Crystal	Symmetry	Method	Shortest V–S distance [angstrom]	Shortest W–S distance [angstrom]	Shortest Ta–S distance [angstrom]
W₂VTaS₈	Pmm2, #25	r2SCAN+rVV10	2.36	2.39	2.43